[RPBE on rescaled rev-vdW-DF2 geometries] inward diffusion of O at the Si-terminated PtSi(011) surface, axes b < a < c, 1.3 O atoms/nm², from its most stable site up to 2.37 Å deep to that 2.37 to 4.73 Å deep (remark: not checked against measurements; metastable, as a structure with a displaced host atom lies lower): zero-point-exclusive overall barrier height = 1.33 eV
[HSE06] HfSiO4 in I41/amd, Sb on Hf's site, charge -2, spin 1/2, about D2d symmetry, nucleus: Sb with 4 O at 2.25 Å, part of the defect and with the most spin (remark: this charge is never the stable one; the isotropic part lacks core polarization): ¹²¹Sb Fermi contact hyperfine constant = -754 MHz, axial component (A∥ − A_iso)/2 of the antimony-121 hyperfine tensor = 622 MHz
[PBEsol at r²SCAN's lattice] hexagonal La2O3 in P-3m1, N on O's site next to Si on La's site, charge 0, at a 4-fold site of O, C1 but nearly Cs symmetry, local vibrational mode: the 2nd highest of 5 (remark: its lab check passed, but had no case like this): harmonic wavenumber ν̃ = 764 1/cm
[HSE06] 4H-SiC, Ru replacing Si, 4H polytype, charge +1, spin 1/2, on the hexagonal site of Si, about C1 symmetry, nucleus: Si with 4 C at 1.88 to 1.91 Å, 3.1 Å from the atom with the most spin (remark: sensitive to the k-mesh; the isotropic part lacks core polarization): ²⁹Si A-tensor principal component of least magnitude = -24.0 MHz, intermediate-magnitude principal value of the ²⁹Si hyperfine tensor = -24.2 MHz, ²⁹Si A-tensor eigenvalue of greatest magnitude = -36.7 MHz
[PBEsol] a-HfO2 (6.7 OH/nm²), band of the symmetric Hf-O stretch of O bonded to two Hf (one mode per cell) at the reacting site after the step O-H* + O-HfCl3* → (O)2HfCl2* + HCl (earlier: HfCl4 binds at O-H and loses Cl as HCl), 1.2 nm² surface cell (remark: one small patch, and a learned potential made the glass; the product may have lower forms): mean length of the bonds involved in the stretch = 1.961 Å
[r²SCAN+rVV10] HfSSe/ZrS2 van der Waals bilayer sliding from AbC AbC to AbC BcA stacking, upper HfSSe layer with S facing ZrS2, Se facing vacuum and Hf in between, stacking listed bottom to top, anions in uppercase, layers strained to a common in-plane lattice constant (remark: not checked against measurements): lattice constant = 3.682 Å, isotropic in-plane strain imposed on the ZrS2 layer = 0.14 %, biaxial lattice strain of the HfSSe layer (S-Hf-Se upward from the bottom) = -0.14 %, absolute electrostatic potential step across an isolated HfSSe layer on this lattice = 0.052 V, electrostatic potential step change (top − bottom, in vacuum) = -17.9 mV, switchable 2D polarization (half the absolute change in out-of-plane dipole moment per unit area) = 0.079 pC/m
[HSE06] InGaZnO4 in P2/m, W on In's site next to a vacancy of Zn, Ga and Zn ordered in rows, charge 0, spin 1/2, on the In site with 6 O at a mean 2.19 Å, about C1 symmetry, nucleus: W with 7 O at 1.87 to 2.60 Å, part of the defect and with the most spin (remark: sensitive to the k-mesh): site spin magnetisation (Voronoi-cell integration) = 0.757 electrons, s contribution to the site's PAW-sphere spin magnetisation = 0.045 electrons, l = 1 component of the spin population in the atom's PAW sphere = 0.002 electrons, d-projected spin magnetization within the atom's PAW sphere = 0.743 electrons
[r²SCAN molecular dynamics] reconstructed β-Si3N4(0001) surface, free of adsorbates, one impact of a neutral 15 eV Ar atom, 0° incidence, targeted 0.1 Å from the highest atom, which is N, passing 0.10 Å from N level with the top and 1.47 Å from Si 0.6 Å under the top, 0 K slab, z positive into the surface from the host's highest atom (remark: one trajectory, not a mean): ΔE_pot(t = 1.3 fs) = 0.00 eV, ΔE_pot(t = 8.9 fs) = 0.21 eV, ΔE_pot(t = 16.8 fs) = 1.83 eV, ΔE_pot(t = 25.9 fs) = 5.98 eV, ΔE_pot(t = 50.4 fs) = 10.56 eV, ΔE_pot(t = 92.4 fs) = 8.17 eV